First-principles data

DFT-LDA run on periodic (100) heterostructure of rutile-structured TiO2 and GeO2, 3/3 cation-layer stacking, stress-free (remark: not checked against measurements) finished: energy relative to 0.5 rutile TiO2 + 0.5 rutile GeO2 = 5.3 meV per formula unit